Hf1 N1 Zr3 (Pm-3m, No. 221)
functional: TM
mean density of states in a window of roughly ±0.2 eV centred on EF: 0.854 states/eV per atom

Al3 Ni1 Ru2 (P4/mmm, No. 123), lattice parameters set to Ru2RhAl3 values
functional: HSE
mean density of states in a window of roughly ±0.2 eV centred on EF: 0.316 states/eV per atom

Al6 Co1 Ge2 (P-62m, No. 189)
functional: HISS
mean density of states in a window of roughly ±0.2 eV centred on EF: 0.146 states/eV per atom

WTaMoRu (P4mm), on the lattice of TiTaMoRu
functional: r²SCAN
mean density of states in a window of roughly ±0.2 eV centred on EF: 0.635 states/eV per atom
average Fermi velocity: 3.747 10⁵ m/s
direction-averaged Drude plasma frequency: 4.037 eV
basal-plane Drude plasma energy ħω_p: 4.281 eV
intraband plasma energy for polarisation parallel to the c axis: 3.498 eV
ρ × λ (directional average): 14.55 10⁻¹⁶ Ω m²